* Ag(111) on a Ta3N5(011) (pseudobrookite structure) substrate: r2SCAN+rVV10 (remark: this method failed its lab check) work of separation 0.97 J/m², work of adhesion (at most twice the metal's surface energy) 0.97 J/m², contact angle 103 degrees
* O-terminated diamond(110) contacted by Nb6C5: r2SCAN meta-GGA interface energy 0.37 J/m²
* GaAs(111)B/TeO2(100) interface: r2SCAN+rVV10 with HSE06 band edges valence offset (film less substrate) 2.51 eV, conduction offset (film less substrate) -0.31 eV
* Si0.5Ge0.5/Ge(001) heterojunction with an interfacial Ge or Si atom replaced by Ga, 2D concentration of 1.55×10¹⁴ atoms per cm²: r2SCAN meta-GGA (remark: the alloy is an ordered stand-in) energy relative to the main interface site (in place of Si, in the interior of Si0.5Ge0.5) 0.19 eV, energy relative to the main interface site (in place of Ge, in the interior of Si0.5Ge0.5) 0.19 eV
* YGa2(11-20) on a Gd3BiO3(20-1) substrate: r2SCAN+rVV10 with HSE06 band edges (remark: this method failed a lab check: a barrier's change between two metals on one substrate; 4f levels left out) electron barrier 0.89 eV, hole barrier -0.27 eV
* P63/mmc Ru2B3(10-10) on I41/amd HfSiO4(100): r2SCAN+rVV10 with HSE06 band edges (remark: this method failed a lab check: a barrier's change between two metals on one substrate) electron barrier 2.62 eV, hole barrier 4.67 eV
* HgCdTe2(100) [zincblende (110)]/GaP(110) interface: r2SCAN+rVV10 with HSE06 band edges valence offset (film less substrate) 0.15 eV, conduction offset (film less substrate) -1.63 eV
* Zr3GeO8(001) on CaCd2P2(0001): r2SCAN+rVV10 work of separation 0.52 J/m², shortest distance across 2.40 Å
* P63/mmc Na3Sb(10-11) on P-31m CaSb2O6(10-12): r2SCAN+rVV10 with HSE06 band edges valence offset (film less substrate) 4.54 eV, conduction offset (film less substrate) 0.63 eV
* hexagonal Si3N4(10-10)/CaMg2As2(0001) interface: r2SCAN+rVV10 with HSE06 band edges valence offset (film less substrate) -1.94 eV, conduction offset (film less substrate) 2.00 eV
* Ir(001) on YF3(001) (β-YF3 structure): r2SCAN+rVV10 spacing 2.14 Å
* InGaO3(0001) on MgB9N(0001): r2SCAN+rVV10 work of separation 2.49 J/m², shortest distance across 1.42 Å, interface dipole 1.37 eV
* Au3Pt/Al2O3: r2SCAN with HSE06 band edges (remark: a learned potential made the glass; doubtful) hole barrier 3.172 eV
* WSi2(110)/Si(001) interface with Bi substituted for Si, 2D concentration of 1.12×10¹⁴ atoms per cm²: HSE06 hybrid DFT (remark: the reference site may not be converged; an idealized interface; the same calculation in r2SCAN failed its lab check) segregation energy (from the interior of Si) -0.97 eV, segregation energy (from the interior of WSi2) -3.65 eV, partition energy (inside WSi2 less inside Si) 2.69 eV
* Cu2CdGeSe4(001)/SnF4(001) interface: r2SCAN+rVV10 with HSE06 band edges valence offset (film less substrate) 5.05 eV, conduction offset (film less substrate) 0.34 eV
* Pa-3 PtP2(100) on Pnma CaZrO3(010): r2SCAN+rVV10 with HSE06 band edges valence offset (film less substrate) 3.05 eV, conduction offset (film less substrate) -0.82 eV
* TbHg(110) on an AlSb(110) substrate: r2SCAN+rVV10 with HSE06 band edges (remark: this method failed a lab check: a barrier's change between two metals on one substrate; 4f levels left out) electron barrier 0.77 eV, hole barrier 0.78 eV
* crystalline Ag/ZrO2, with 4.5 interfacial O atoms per nm²: r2SCAN meta-GGA (remark: a learned potential made the glass) work function of the parted electrode 6.098 eV, unrelaxed work of separation 2.947 J/m²
* Pt(100) on RbI(100): r2SCAN+rVV10 shortest distance across 2.70 Å, interface dipole 2.76 eV
* AlP(110)/Sr3Sn2O7(100) interface: r2SCAN+rVV10 with HSE06 band edges valence offset (film less substrate) 2.32 eV, conduction offset (film less substrate) 0.45 eV
* I41/a CaWO4(101) on R-3m LaCuO2(01-12): r2SCAN+rVV10 with HSE06 band edges valence offset (film less substrate) -2.02 eV, conduction offset (film less substrate) -0.26 eV
* Sb2Se3(100) on LaCuO2(01-12): r2SCAN+rVV10 work of separation 0.48 J/m², shortest distance across 2.88 Å, interface dipole 0.28 eV
* Pt3Ge(101) on Ca3VN3(010): r2SCAN+rVV10 shortest distance across 1.95 Å, interface dipole 3.02 eV
* crystalline AlTi/ZrO2, with 4.5 interfacial O atoms per nm²: r2SCAN meta-GGA (remark: a learned potential made the glass) work function of the parted electrode 4.316 eV, unrelaxed work of separation 3.199 J/m²